[vdW-DF-cx] triclinic Pt4Cu2Al9 in #2, neutral Cu-on-Pt antisite defect (next to 8 Al, 1 Cu and 2 Pt), 30-atom cell, chemical potentials of the pure elements (remark: doubtful: it includes the strain energy of another functional's geometry): E_form = 2.0 eV
[DFT-r2SCAN] trigonal Cr3NbTi2N6 in #156, neutral vacant N site (site 6 of 6), 48-atom cell, chemical potentials of the pure elements: E_form = 2.2 eV
[DFT-r2SCAN] monoclinic In2Al5As6Sb in #8, neutral vacant Al site (site 2 of 5), 42-atom cell, chemical potentials of the pure elements (remark: doubtful): E_form = 4.3 eV
[DFT-r2SCAN] monoclinic RuCo6Cu5 in #6, neutral vacant Cu site (next to 4 Co and 8 Cu), 48-atom cell, chemical potentials of the pure elements: E_form = 1.3 eV
[SevenNet-l3i5 (machine-learned potential)] trigonal GaGeSb in #164, neutral vacant Sb site, 24-atom cell, chemical potentials of the pure elements (remark: doubtful): E_form = 1.7 eV
[DFT (LDA)] trigonal CdZn3S2Te2 in #156, neutral vacant Zn site (next to 4 Te), 32-atom cell, chemical potentials of the pure elements (remark: doubtful): E_form = 1.7 eV
[DFT-r2SCAN] monoclinic Ag7Cu2 in #12, neutral Ag self-interstitial, supercell of 36 atoms, under copper-rich conditions: E_form = 1.7 eV
[r²SCAN+D4+SOC] FrRb2Au3 in P4/mmm, neutral Au vacancy (next to 6 Au and 8 Rb), 24-atom cell, from the pure elements: E_form = 0.2 eV
[rVV10] zinc-blende AlAs in F-43m, neutral Al vacancy, 54-atom cell, As-rich (remark: doubtful: it includes the strain energy of another functional's geometry): E_form = 2.6 eV
[rev-vdW-DF2] monoclinic Mo2Re2S7Se in #6, neutral Se self-interstitial, 24-atom cell, chemical potentials of the pure elements (remark: doubtful: it includes the strain energy of another functional's geometry): E_form = 3.3 eV
[DFT-r2SCAN] trigonal In2Ga4P3Sb3 in #156, neutral vacant In site (next to 3 P and 1 Sb), 48-atom cell, chemical potentials of the pure elements: E_form = 3.4 eV
[r²SCAN+rVV10] hexagonal Mo2S2SeTe in #187, neutral Te-on-S antisite defect (site 1 of 2), 36-atom cell, chemical potentials of the pure elements: E_form = 1.1 eV